First-principles data

r2SCAN on HSE06 geometries run on wurtzite AlN in P63mc, Cd on Al's site, charge 0, spin 1/2, about C3v symmetry, nucleus: Al with 4 N at 1.89 to 1.90 Å, 2.8 Å from the atom with the most spin finished: quadrupole coupling eQVzz/h of ²⁷Al = 1.51 MHz, net spin on the atom (in its Voronoi cell) = -0.003 electrons